First-principles data

[ωB97M-V//ωB97X-D3(BJ)] loss of F⁻ from gaseous HfH2F⁻ to give HfH2 (remark: not checked against measurements; spin-contaminated): dissociation energy (T = 0 K) = 4.31 eV
[ωB97M-V//ωB97X-D3(BJ)] gas-phase dissociation Et2S2⁻ → CH3CH2SS⁻ + C2H5, parent molecule: diethyl disulfide (remark: not checked against measurements): dissociation energy (T = 0 K) = 0.92 eV
[ωB97M-V//ωB97X-D3(BJ)] dissociation of gas-phase HfH3⁺ into HfH2⁺ and H (remark: not checked against measurements): dissociation energy (T = 0 K) = 2.91 eV
[ωB97M-V//ωB97X-D3(BJ)] gas-phase fragmentation of precursor ion Mo(CO)3(PH3)⁺ to product ion Mo(CO)2(PH3)⁺ and neutral CO (remark: not checked against measurements; far from the other functionals; a ground state's spin is unsure): dissociation energy (T = 0 K) = 1.45 eV
[ωB97M-V//ωB97X-D3(BJ)] gas-phase dissociation PO(OMe)⁺ → PO⁺ + OCH3 (remark: not checked against measurements): dissociation energy (T = 0 K) = 2.10 eV
[ωB97M-V//ωB97X-D3(BJ)] loss of H⁻ from gaseous CoHF2⁻ to give CoF2 (remark: not checked against measurements): dissociation energy (T = 0 K) = 3.42 eV
[ωB97M-V//ωB97X-D3(BJ)] gas-phase dissociation PHEt⁺ (rearranged) → PH⁺ + C2H5 (remark: not checked against measurements): dissociation energy (T = 0 K) = 4.95 eV
[ωB97M-V//ωB97X-D3(BJ)] dissociation of gas-phase SiF(OH)2⁺ into Si(OH)2⁺ and F (remark: not checked against measurements): dissociation energy (T = 0 K) = 6.17 eV
[ωB97M-V//ωB97X-D3(BJ)] gas-phase dissociation AlMe2(acac)⁻ → AlMe2 + acac⁻, acac: acetylacetonato (remark: not checked against measurements): dissociation energy (T = 0 K) = 3.92 eV
[ωB97M-V//ωB97X-D3(BJ)] loss of Br⁻ from gaseous GeHBr2⁻ to give GeHBr (remark: not checked against measurements): dissociation energy (T = 0 K) = 1.82 eV
[ωB97M-V//ωB97X-D3(BJ)] gas-phase reaction SiS⁻ → Si⁻ + S (remark: not checked against measurements): dissociation energy (T = 0 K) = 5.52 eV
[ωB97M-V//ωB97X-D3(BJ)] gas-phase dissociation Nb(SH)5⁺ (rearranged) → Nb(SH)4 + SH⁺ (remark: not checked against measurements): dissociation energy (T = 0 K) = 4.07 eV